ordered Hf$_{0.5}$Zr$_{0.5}$O$_{2}$ in I4$_{1}$/a by optB88-vdW -> m$_{e}$* 0.84 m_0
ordered BiSb$_{3}$Se$_{2.5}$S$_{0.5}$Te$_{3}$ in Pm by r²SCAN+D4 -> m$_{e}$* 0.15 m_0
ordered Al$_{0.5}$Ga$_{0.5}$Cl$_{3}$ in C2, two-dimensional structure, 2 monolayers by PBE+D3(BJ) (remark: doubtful) -> m$_{e}$* 1.21 m_0
CdHgZn2S4 in Cm by PBE+D3 -> m$_{e}$* 0.12 m_0
ordered Sb$_{2}$Se$_{1.5}$Te$_{1.5}$ in P2/m, two-dimensional structure, 2 monolayers by rev-vdW-DF2 (remark: doubtful: the gap is so narrow that the bands may be inverted) -> m$_{e}$* 0.11 m_0
CdInGaSe$_{4}$ in P222 by r2SCAN -> m$_{e}$* 0.15 m_0
2H-WTe$_{2}$, two-dimensional structure, 2 monolayers by rev-vdW-DF2 (remark: doubtful) -> m$_{e}$* 0.46 m_0
HfSn$_{3}$Se$_{3}$S$_{5}$ in Cm by PBE -> m$_{e}$* 0.62 m_0
InGaAlAs$_{3}$ in Imm2 by PBE (remark: doubtful: the gap is so narrow that the bands may be inverted) -> m$_{e}$* 0.03 m_0
beta-quartz GeO2 in P6222 by vdW-DF-cx -> m$_{e}$* 0.69 m_0
In$_{2}$AlP$_{2}$As in P3m1 by LDA -> m$_{e}$* 0.06 m_0
GeSb$_{2}$Se$_{4}$ in R3m by rev-vdW-DF2 (remark: doubtful: the gap is so narrow that the bands may be inverted) -> m$_{e}$* 0.15 m_0
HfSn$_{3}$Ge$_{2}$Si$_{2}$O$_{16}$ in C2 by mBJ -> m$_{e}$* 0.37 m_0
AgAlTe2 in I-42d by PBE -> m$_{e}$* 0.10 m_0
ordered YGa$_{1.5}$Al$_{1.5}$N$_{4}$ in Pm by PBEsol -> m$_{e}$* 0.25 m_0
MgCdB4H16 in Cmm2 by r2SCAN -> m$_{e}$* 0.57 m_0
In$_{2}$Ga$_{3}$BAl$_{2}$P$_{8}$ in Pm by r2SCAN -> m$_{e}$* 0.35 m_0
Cd$_{2}$Mg$_{3}$ZnO$_{6}$ in P1 by r2SCAN -> m$_{e}$* 0.28 m_0
ordered ScAl$_{0.5}$Ga$_{0.5}$O$_{3}$ in R3 by LDA (remark: doubtful) -> m$_{e}$* 0.83 m_0
RbKS$_{3}$ in Cmc2$_{1}$ by PBEsol -> m$_{e}$* 0.60 m_0
ordered Mo$_{0.75}$W$_{0.25}$S$_{3}$ in P4 by r²SCAN+D3(BJ) -> m$_{e}$* 0.39 m_0
LuTaO$_{4}$ in C2/m by PBE -> m$_{e}$* 1.06 m_0
ordered Mg$_{0.5}$Zn$_{0.5}$Rh$_{2}$O$_{4}$ in F-43m by PBE -> m$_{e}$* 0.57 m_0
MgGeTi2O6 in R3 by LDA -> m$_{e}$* 1.98 m_0